Simulation summary

Formula	Space group	Functional	Remark	Direct absorption edge (α = 1 μm⁻¹) [eV]	Calculated absorption onset relative to the band gap [eV]	Direct absorption edge (α = 10 μm⁻¹) [eV]	Direct optical absorption coefficient α at λ = 589 nm [per μm]	Ideal solar cell efficiency η (thickness L = 0.5 μm, direct absorption) [%]
chalcopyrite-type CuPN$_2$	-	r2SCAN shifted to the HSE06 gap	-	3.84	0.55	4.61	0.00	0.2
monoclinic C$_5$H$_{10}$Br$_2$O$_2$	#14	r2SCAN+rVV10 shifted to the HSE06 gap	-	6.31	0.08	6.50	0.00	0.0
CsTlMgBr6	P312	r2SCAN+rVV10 shifted to the HSE06 gap	-	2.83	0.05	3.07	0.00	6.6
orthorhombic Te$_2$SeO$_7$	#31	r2SCAN+rVV10 shifted to the HSE06 gap	-	4.72	0.17	4.97	0.00	0.0
C5H5N5	P21/c	r2SCAN+rVV10 shifted to the HSE06 gap	-	5.25	0.16	5.35	0.00	0.0
C9H10F6O5	P21	r2SCAN+rVV10 shifted to the HSE06 gap	-	6.68	0.08	8.29	0.00	0.0
monoclinic Ga$_2$ScCl$_5$	#15	r2SCAN+rVV10 shifted to the HSE06 gap	-	3.36	0.06	3.74	0.00	1.8
Nb9VO25	I-4	r2SCAN shifted to the HSE06 gap	-	4.11	0.60	4.36	0.00	0.1
MnGaF5	Immm	r2SCAN+U shifted to the HSE06 gap	-	6.09	1.19	8.21	0.00	0.0
trigonal PmPbKBr$_6$	#163	r2SCAN+rVV10 shifted to the HSE06 gap	4f levels left out	5.06	0.04	5.06	0.00	0.0
orthorhombic V$_4$Eu$_3$LaO$_{16}$	#21	r2SCAN shifted to the HSE06 gap	-	3.35	0.01	3.38	0.00	2.0
tetragonal SnS$_2$	#122	r2SCAN+rVV10 shifted to the HSE06 gap	-	2.87	0.08	3.41	0.00	6.2
triclinic C$_{24}$H$_{40}$O$_2$	#2	r2SCAN+rVV10 shifted to the HSE06 gap	-	5.42	0.00	5.42	0.00	0.0
α-PbO2-type GeO$_2$	#60	r2SCAN shifted to the HSE06 gap	-	4.11	0.13	6.35	0.00	0.0
monoclinic Zn$_2$Cs$_2$O$_3$	#12	r2SCAN shifted to the HSE06 gap	-	3.37	0.04	4.61	0.00	1.8
CaPaBr6	C2/m	r2SCAN+rVV10 shifted to the HSE06 gap	-	4.44	1.22	5.60	0.00	0.3
triclinic C$_{17}$H$_{17}$N$_3$O$_3$	#2	r2SCAN+rVV10 shifted to the HSE06 gap	-	3.85	0.07	4.16	0.00	0.2
Li3Y2AlS6	C2/m	r2SCAN shifted to the HSE06 gap	-	3.46	0.61	3.74	0.00	1.2
rhombohedral BaZr$_4$P$_6$O$_{24}$	#148	r2SCAN shifted to the HSE06 gap	-	6.47	0.04	6.61	0.00	0.0
monoclinic NbO$_2$F	#9	r2SCAN shifted to the HSE06 gap	-	4.11	0.31	4.38	0.00	0.0
orthorhombic MnCO3	Pnma, #62	r2SCAN+U shifted to the HSE06 gap	-	5.52	0.11	5.83	0.00	0.0
monoclinic Al$_2$Si$_2$O$_7$	#12	r2SCAN shifted to the HSE06 gap	-	7.37	0.07	8.66	0.00	0.0
rhombohedral ordered Na$_{0.5}$Li$_{0.5}$PbCl$_3$	#146	r2SCAN+rVV10 shifted to the HSE06 gap	-	5.22	0.31	5.23	0.00	0.0
TeOF2	Pca21	r2SCAN+rVV10 shifted to the HSE06 gap	-	4.71	0.02	5.09	0.00	0.0